Computed values

r2SCAN gives the (001) surface of barium cadmium sulfide (BaCdS2) [No. 62] (20.7 Å thick layer) a valence band maximum below the vacuum level of 6.05 eV.
PBEsol gives the (010) surface of strontium palladium oxide (Sr2PdO4) [No. 55] (14.6 Å thick layer) a surface energy per unit area of 1.47 J/m^2.
r²SCAN+rVV10 predicts that Cd4SeSPo2 [No. 82] has a volume per atom of 31.8 Å3/atom.
HSEsol predicts that the (10-10) surface of Y2MnGa3 [P63/mmc] (4.8 Å film) (remark: doubtful) has a near-Fermi-level density of states (DOS, window half-width ≈ 0.2 eV) of 0.358 states/eV per atom.
LDA gives Cu4Zn2Si2TeSe7 [No. 1] (remark: doubtful: it includes the strain energy of another functional's geometry) an alloy formation enthalpy from the P1 parent compounds Cu2ZnSiTe4 and Cu2ZnSiSe4 of 7.309 meV per atom.
r²SCAN+D3(BJ) predicts that an atomically thin sheet of molybdenum vanadium sulfide (MoVS4) [No. 12] (number of layers: 2) has a near-Fermi-level density of states (DOS, window half-width ≈ 0.2 eV) of 0.470 states/eV per atom.
MS-PBEl gives lead tin mercury telluride (Pb3Sn2HgTe6) [No. 6] (remark: doubtful: the average over energy may be far from the value at the Fermi level itself, and can even change the other way) a near-Fermi-level density of states (DOS, window half-width ≈ 0.4 eV) of 0.251 states/eV per atom.
r2SCAN predicts that a neutral selenium interstitial in silver tin selenide (Ag2SnSe3) [No. 8] (relative to the pure elements, supercell of 36 atoms) has an E_form of 0.77 eV.